With GLLB-SC, we obtain for Sn4Ge4Te9S3 (space group P1) a direction-averaged hole mass mh (harmonic mean) of 0.735 m0.
With DFT (PBEsol), we obtain for GaS₆Se₃Te₉Zn₁₇ (space group Cm, #8) a unit-cell parameter a of 15.11 Å, a b-axis lattice constant of 12.30 Å and a lattice constant c of 9.735 Å.
With PBE+D3(BJ), we obtain for a neutral S-site vacancy (site 1 of 3) in ordered NbS₁.₅Se₀.₅ (space group P3m1, #156) (24 atoms per supercell, pure elements as reference) a formation enthalpy of 2.8 eV.
Calculations on P substituting for S (next to 2 Sn and 1 Ta) in TaSnS2Se2 (space group Pm) (1 in 8) with r2SCAN+D3(BJ) (remark: doubtful: it includes the strain energy of another functional's geometry) yield a ΔE_sub of 1.6 eV.
Calculations on ordered Si₀.₇₅Ge₀.₂₅O₂ (space group C2, #5) with rigid-ion Morse (force field) yield a cell volume per atom of 14 Å³/atom.
With DFT-LDA, we obtain for the (100) surface of Pb2SnSe3 (space group I4/mmm) (4.3 Å film) (remark: doubtful: it includes the strain energy of another functional's geometry) an E_surf of 0.3 J/m2.
Calculations on a film, in (110) orientation, of intermetallic CoFe (roughly 8 Å in thickness, outermost Fe sites occupied by Al) with r2SCAN meta-GGA yield a D(E) averaged from about 0.2 eV below to about 0.2 eV above EF of 0.313 states/eV per atom, a spin polarization P close to the Fermi level of 1.38 % and a largest atomic spin magnetic moment of 2.981 μ_B.
Calculations on a neutral Ga-on-Al antisite (site 1 of 2) in Ga3Al2P5 (space group Cm) (30-atom cell, from the pure elements) with DFT (PBE) (remark: doubtful: it includes the strain energy of another functional's geometry) yield a formation enthalpy of 0.5 eV.
Calculations on the titanium chromium carbide TiCrC₂ (space group R3̄m, #166) with DFT (PBEsol) yield a D(E) averaged from about 0.4 eV below to about 0.4 eV above EF of 0.557 states/eV per atom.
Calculations on a neutral Ga-site vacancy in CuPt-type In₀.₅Ga₀.₅As (supercell of 28 atoms) with DFT (PBEsol) yield a calculated energy gap between occupied and unoccupied states of 0.000 eV.
Calculations on Ag₆AsNa₃P₅Sc₃ (space group P3, #143) with PET-MAD-S 1.6 (machine-learned potential) yield a bulk modulus K of 67 GPa.
Calculations on a Mg-for-Sc substitution (site 3 of 3) in yttrium scandium aluminum nitride YSc₃AlN₅ (space group Cm, #8) (substitution level 1/9) with r2SCAN meta-GGA yield a ΔE_sub of 3.6 eV.
With DFT (PBE), we obtain for a neutral Si-on-C antisite (site 3 of 4) in ordered Ge₁.₂₅Si₀.₇₅C (space group Pm, #6) (supercell of 24 atoms) a D(E) averaged from about 0.4 eV below to about 0.4 eV above EF of 0.069 states/eV per atom.
Calculations on AsB₆P₄Sb (space group C222, #21) with DFT (PBEsol) yield a calculated E_gap of 0.7 eV.
With DFT (PBE), we obtain for the (0001) surface of D019 Fe3Ge (space group P63/mmc) (4.2 Å film) a WF of 4.3 eV.
With DFT (PBEsol), we obtain for a (112̄0)-oriented 2H-CuInO₂ surface (space group P6₃/mmc, #194) (5.0 Å thick film) an ionization potential of 4.7 eV.
Calculations on the cadmium indium gallium sulfide CdInGaS₄ (space group Ama2, #40) with PET-MAD-S 1.6 (machine-learned potential) yield a Hill shear modulus of 18.17 GPa, a VRH-averaged elastic modulus E of 46.86 GPa, a Γ-point frequency of the computational cell's topmost phonon branch of 372.3 cm^-1, a ΔH_mix relative to CdIn₂S₄ (Ama2) and CdGa₂S₄ (Ama2) of -23.54 meV/atom, a Hill-averaged Poisson ratio of 0.289 and a polycrystalline P-wave velocity of 3.883 km s⁻¹.
Calculations on a neutral Nb-site vacancy in ordered Ta₀.₅Nb₀.₅Te₄ (space group P422, #89) (supercell of 40 atoms) with DFT (PBEsol) yield an average outward relaxation of the first-neighbor shell around the defect of -0.153 Å and a largest host-atom relaxation distance of 0.337 Å.
With EAM (force field), we obtain for intermetallic Fe₃Ag (space group Pm3̄m, #221) a cell volume per atom of 14 Å³/atom.
Calculations on B1 CNb with DFT-LDA yield a D(E) averaged from about 0.4 eV below to about 0.4 eV above EF of 0.385 states/eV per atom.
Calculations on ordered Cd₀.₅Zn₀.₅Te (space group R3m, #160) with PET-OMAD-S (machine-learned potential) yield a formation energy per atom of -0.4 eV per atom.
Calculations on a (0001)-oriented intermetallic Re₃Ni surface (space group P6₃/mmc, #194) (6.6 Å thick film) with optB88-vdW yield a WF of 5.2 eV.
Calculations on hcp Re with r2SCAN meta-GGA (remark: doubtful) yield an average Fermi velocity of 5.340 10⁵ m/s.
With DFT (PBE), we obtain for a (110)-oriented intermetallic RuNiAl₂ surface (space group P4/mmm, #123) (6.4 Å thick film) a D(E) averaged from about 0.2 eV below to about 0.2 eV above EF of 0.518 states/eV per atom.
Calculations on a neutral lattice vacancy in face-centered cubic Ir (supercell of 36 atoms) with DFT (PBEsol) yield a D(E) averaged from about 0.4 eV below to about 0.4 eV above EF of 0.974 states/eV per atom.
Calculations on Ge₂SeSnTe₂ (space group P3m1, #156) with PET-MAD-S 1.6 (machine-learned potential) yield a lowest zone-center optical phonon frequency (negative if imaginary) of 45.66 cm^-1.
With r2SCAN meta-GGA, we obtain for a (112̄0)-oriented PbSSeSn surface (space group R3m, #160) (6.3 Å thick film) an ionization potential of 4.3 eV.
Calculations on a sheet of 3R-MoSSe (space group R3m) (1 layer) with PBE+D3(BJ) yield an average nearest-neighbor distance of 2.447 Å, a separation of the outermost nuclei along the surface normal of 3.245 Å and a unit-cell parameter a of 3.215 Å.
With DFT (PBE), we obtain for a neutral Mn-site vacancy in manganese vanadium oxide MnVO₄ (space group Pmn2₁, #31) (supercell of 24 atoms) a D(E) averaged from about 0.4 eV below to about 0.4 eV above EF of 0.254 states/eV per atom, a spin polarization P close to the Fermi level of 47.00 %, a net spin magnetization integrated over the cell of 8.999 μ_B and a largest atomic spin magnetic moment of 2.297 μ_B.
Calculations on WGeSi (space group I4mm) with DFT (PBE) yield a formation energy per atom of -0.1 eV per atom.
With PBE+D4, we obtain for rock-salt CsBr (space group Fm-3m) a bulk modulus K of 12 GPa. Experimentally, CsBr (Pm-3m) has a bulk modulus of 15.9 GPa (single crystal, 260 K, from single-crystal elastic constants).
With PET-OMat-S (machine-learned potential), we obtain for the niobium tungsten oxide Nb₂WO₈ (space group Cmmm, #65) a Γ-point frequency of the computational cell's topmost phonon branch of 846.6 cm^-1.